Simulation summary

scheelite-type BaMoO4 by LDA (remark: doubtful: it includes the strain energy of another functional's geometry) → formation enthalpy -2.88 eV atom⁻¹ [experimental value: formation enthalpy -368.5 kcal/mol (298 K)]
Ca4AgAuN2 [C2/m], 2 + 2 superlattice by PET-OMAD-S (machine-learned potential) → formation enthalpy -0.76 eV atom⁻¹
CdZn2Sb2 [P-3m1] by LDA → density of states within about 0.4 eV of the Fermi energy 0.303 states/eV per atom
NaAgCd2In2S6 [Pm], 1/1 SL by PBEsol → formation enthalpy -0.61 eV atom⁻¹
IrTeF [P3m1] by r2SCAN+D3(BJ) → volume per atom 18.5 Å³ per atom
Ag2Au [P-3m1] by SCAN+rVV10 (remark: doubtful: it includes the strain energy of another functional's geometry) → formation enthalpy -0.04 eV atom⁻¹
IrRhCo8 [P2/m], 1 + 1 superlattice by mBEEF → density of states within about 0.4 eV of the Fermi energy 0.738 states/eV per atom, spin polarization near the Fermi level -46.83 %, largest local magnetic moment (spin contribution) 1.930 μB
Mn2SSe2, sheet by r2SCAN+rVV10+SOC (remark: doubtful) → E_vac − E_F 5.66 eV
YLuTa2N4 [P-3m1], 3/3 SL by TM → density of states within about 0.4 eV of the Fermi energy 0.042 states/eV per atom
Ni2SnTe2, free-standing 2D crystal, 180°-twisted bilayer, Te-on-Ni stacking by r2SCAN+D3(BJ) → cell parameter a 3.804 angstrom, average nearest-neighbor distance ⟨d_NN⟩ 2.543 angstrom, thickness between the outermost atoms 13.74 angstrom, center-to-center interlayer distance 8.482 angstrom
MoWCoNi [P4/mmm], 2/2 SL by HSE06 → net spin moment 0.27 μ_B/atom
Ga [Cmcm] by SOGGA → density of states within about 0.4 eV of the Fermi energy 0.345 states/eV per atom
CsRbAgCuTe2 [P-6m2], 2 + 2 superlattice by HSE06 → calculated energy band gap 1.31 eV
In2SeS, sheet, two layers, parallel, S over Se by r2SCAN+D3(BJ) (remark: doubtful) → conduction band minimum below the vacuum level 4.27 eV
SnMgSeTe [P63mc] by SG4 (remark: doubtful) → effective mass of electrons 0.31 m0
TaIrRhZn [I-4m2] by LDA → calculated energy band gap 0.00 eV
Cr4Fe2AlGa [Pmmn], 2/2 SL by SevenNet-0 (machine-learned potential) → volume per atom 11.7 Å³ per atom
Ba4CuAuAs2 [P4/nmm], 2 + 2 superlattice by r2SCAN → m_h* (harmonic average over directions) 0.364 m0
Ti6MoFe [Pm-3] by r2SCAN → crystallographic density D_x 5.868 g/cm^3, average nearest-neighbor distance ⟨d_NN⟩ 2.499 angstrom, cell parameter a 4.990 angstrom, mean separation ⟨d⟩ between titanium and its 14 closest neighbors 2.900 angstrom
Ru3P2 [P-3m1] by LAK → density of states within about 0.4 eV of the Fermi energy 0.518 states/eV per atom
Cs2LaScCd2S6 [C2/m], 1/1 SL by PET-OMat-S (machine-learned potential) → Voigt–Reuss–Hill shear modulus 14.10 GPa, Young's modulus (Voigt–Reuss–Hill average) 35.41 GPa, ω_max(Γ) of the simulation cell 309.2 cm^-1, Poisson's ratio ν_H in the Hill approximation 0.256, polycrystalline P-wave velocity 3.267 km/s, polycrystalline transverse sound velocity 1.872 km/s
MnFe2Si [P4/mmm] by TM → net spin moment 1.38 μ_B/atom [experimental value: MnFe2Si (L2_1, Fm-3m): saturation moment per atom 0.44 μB]
BaGaSb [P3m1] by r2SCAN (remark: doubtful: the gap is so narrow that the bands may be inverted) → effective mass of electrons 0.24 m0
Cs2CAs2 [C2/m] by HSE06 → calculated energy band gap 1.98 eV
Mo3W3Ge2 [R-3], 2/2 SL by PET-MAD-S 1.6 (machine-learned potential) → formation enthalpy 0.00 eV atom⁻¹
RuWCo2 [Pmm2], 1/1 SL by PBEsol → formation enthalpy -0.02 eV atom⁻¹
VSi2 [I4/mmm] by LAK → density of states within about 0.4 eV of the Fermi energy 0.381 states/eV per atom
Po2Bi2S, free-standing 2D crystal, bilayer, parallel stacking, Po over S by HSE12 → valence band maximum below the vacuum level 5.16 eV
Zn2SeS [P-4m2], 3/3 SL by r2SCAN+D3(BJ) → calculated energy band gap 2.21 eV
TiCo2Al2 [R3m] by PBEsol → net spin moment 0.23 μ_B/atom
PrCuO3 [R-3c] by PBEsol → crystallographic density D_x 7.585 g/cm^3, average nearest-neighbor distance ⟨d_NN⟩ 2.025 angstrom, cell parameter a 5.486 angstrom, lattice parameter c 12.72 angstrom, mean separation ⟨d⟩ between praseodymium and its 9 closest neighbors 2.540 angstrom
WBC [P2/m], 1/1 SL by r2SCAN → crystallographic density D_x 12.77 g/cm^3, average nearest-neighbor distance ⟨d_NN⟩ 1.842 angstrom, cell parameter a 4.253 angstrom, unit-cell parameter b 2.808 angstrom, lattice parameter c 4.869 angstrom, β angle of the conventional unit cell 112.5 degrees